Simulation summary

oxidative addition Ru(CO)₃(g) + SiH₄(g) → RuH(SiH₃)(CO)₃(g); PBE0-D3(BJ)//ωB97X-D3(BJ) (remark: the same calculation in ωB97M-V missed its lab check on transition metals' reaction enthalpies); enthalpy change of the reaction at 298 K: -162.5 kJ/mol
the aqueous oxidation of the Ga-As bond of Ga(OH)2(H2O)-AsH2 (a cluster model of GaAs) by H2O2 with H3O⁺, 3 further explicit waters, etchant at 1 mol/L, its parts already together, multistep oxidation; ωB97M-V/SMD//B3LYP-D4 (remark: this method missed its lab check; in ωB97M-V/SMD it lies below a neighboring minimum, so is no barrier from that side; includes the metal's uptake of water; the metal may hold too few waters); Gibbs free energy of TS2 (2 H transfers) relative to the separated reactants at 25 °C: -274.0 kJ/mol